First-principles data

[r2SCAN] tetragonal bismuth zinc oxide (Bi2ZnO4) (space group P4_2/mbc): net moment = 0.0 μB/atom
[HSE06] Ti2O3F2 (space group Cmmm): calculated band gap = 4.3 eV
[r2SCAN] tetragonal B2BeC2 (space group I-42d): energy of formation = 0.0 eV/atom
[r2SCAN] rhombohedral barium nickel aluminum silicide (BaNiAl4Si2) (space group R-3m), (0001) surface, spin-paired calculation: surface energy = 0.9 J/m2
[r2SCAN] hexagonal K2Nb6P3S6 (space group P6_3/mcm): bulk modulus = 83 GPa
[r2SCAN+rVV10] tetragonal CaSb2TeY2 (space group I4/mmm), H interstitial: binding energy of one added H atom = -0.95 eV, volume that one added H atom takes up = 0.4 Å³, change of the cell's net moment with one H atom added = 0.00 μB
[r2SCAN0] tetragonal Ba26NO26Y (space group I4mm): calculated band gap = 3.0 eV
[HSE06] monoclinic Hf29N18O32Ti (space group Cm): calculated band gap = 1.2 eV